Simulation summary

With r2SCAN meta-GGA, we obtain for the (Cu<sub>Ga</sub> + Si<sub>Ga</sub>) complex in cubic GaAs (charge -1, Cs symmetry, local vibrational mode: the highest of 3) an isotopic shift Δν in the harmonic approximation (³⁰Si relative to ²⁸Si at the Si atom of the defect) of -10.5 cm^-1. Calculations on a complex of substitutional Mg on the Si site and substitutional vanadium on the Si site in 4H-SiC (4H polytype, charge +1, Cs symmetry, local vibrational mode: the 3rd highest of 4, mostly of atoms other than the defect's Mg, in a phonon gap) with r2SCAN meta-GGA (remark: its lab check passed, but had no case like this) yield a change in harmonic vibrational frequency when carbon-13 replaces one carbon-12 atom 2.15 Å from the defect's magnesium of -4.9 cm^-1. With r2SCAN meta-GGA, we obtain for the (B<sub>Si</sub> + Si<sub>Hf</sub>) complex in zircon-type HfSiO<sub>4</sub> (charge -1, Cs symmetry, local vibrational mode: the 3rd highest of 3, in a phonon gap) (remark: its lab check passed, but had no case like this) an isotopic shift Δν in the harmonic approximation (¹⁰B relative to ¹¹B at the B atom of the defect) of 11.0 cm^-1. With r2SCAN meta-GGA, we obtain for the (N<sub>P</sub> + V<sub>P</sub>) complex in cubic GaP (charge +3, Cs symmetry, local vibrational mode: the 3rd highest of 3) a Δω<sub>harm</sub> (¹⁴N → ¹⁵N at the defect N) of -11.6 cm^-1. Calculations on the (La<sub>Zr</sub> + H<sub>i</sub>) complex in ordered Hf<sub>0.5</sub>Zr<sub>0.5</sub>O<sub>2</sub> (space group Pc) (polar orthorhombic phase, Hf and Zr in alternate (001) planes, charge -2, C1 symmetry, local vibrational mode: the highest of 3) with r2SCAN meta-GGA yield a change in harmonic wavenumber upon deuteration at the defect's H site of -404.5 cm^-1 and a harmonic H/D frequency ratio with the defect's H replaced by D of 1.395. With r2SCAN meta-GGA, we obtain for the point defect Si<sub>Ge</sub> in alpha-quartz GeO<sub>2</sub> (charge 0, C2 symmetry, local vibrational mode: the 8th highest of 10, in a phonon gap) (remark: its lab check passed, but had no case like this) an isotopic shift Δν in the harmonic approximation (³⁰Si relative to ²⁸Si at the Si atom of the defect) of -2.7 cm^-1. Calculations on the point defect Li<sub>Zn</sub> in wurtzite ZnO (charge -1, C3v symmetry, local vibrational mode: the highest of 2, 2-fold degenerate, in a phonon gap) with r2SCAN meta-GGA (remark: its lab check passed, but had no case like this) yield a harmonic frequency shift on replacing the defect's ⁷Li with ⁶Li of 2.6 cm^-1. Calculations on the (O<sub>Se</sub> + V<sub>Se</sub>) complex in 2H-WSe<sub>2</sub> (space group P6<sub>3</sub>/mmc) (2H polytype, at the measured lattice, charge -1, Cs but nearly C3v symmetry, local vibrational mode: the 2nd highest of 3) with r2SCAN meta-GGA yield a harmonic wavenumber shift Δν on substituting ¹⁸O for ¹⁶O at the defect's oxygen site of -26.8 cm^-1. Calculations on Be on Ga's site next to a vacancy of N in wurtzite GaN (space group P63mc) (charge +2, Cs symmetry, local vibrational mode: the 5th highest of 5, in a phonon gap) with r2SCAN meta-GGA (remark: its lab check passed, but had no case like this) yield a harmonic ¹⁴N → ¹⁵N isotope shift for an N atom 1.71 Å from the defect Be atom of -5.3 cm^-1. With r2SCAN meta-GGA, we obtain for the (O<sub>P</sub> + Si<sub>In</sub>) complex in cubic InP (space group F-43m) (charge +2, Cs symmetry, local vibrational mode: the highest of 7 found about its light atoms, mainly a stretch of Si-O) (remark: the defect has a further local mode, which wasn't calculated) a harmonic wavenumber shift Δν on substituting ¹⁸O for ¹⁶O at the defect's oxygen site of -30.6 cm^-1 and an isotopic shift Δν in the harmonic approximation (³⁰Si relative to ²⁸Si at the Si atom of the defect) of -10.8 cm^-1. With r2SCAN meta-GGA, we obtain for the (C<sub>Al</sub> + Mg<sub>Al</sub>) complex in sapphire (Al<sub>2</sub>O<sub>3</sub>) (charge -1, C1 symmetry, local vibrational mode: the highest of 2, mainly a stretch of O-C) (remark: its lab check passed, but had no case like this) a harmonic vibrational frequency shift on substituting ¹³C for the defect's ¹²C of -30.8 cm^-1 and a harmonic isotopic shift on replacing ¹⁶O with ¹⁸O at a site 1.37 Å from the defect's C of -11.8 cm^-1. With r2SCAN meta-GGA, we obtain for the (Sr<sub>La</sub> + H<sub>i</sub>) complex in hexagonal La<sub>2</sub>O<sub>3</sub> (charge 0, C1 symmetry, local vibrational mode: the 2nd highest of 3, a bend or wag of H across its bond to O) a change in harmonic wavenumber upon deuteration at the defect's H site of -325.0 cm^-1 and a harmonic H/D frequency ratio with the defect's H replaced by D of 1.404.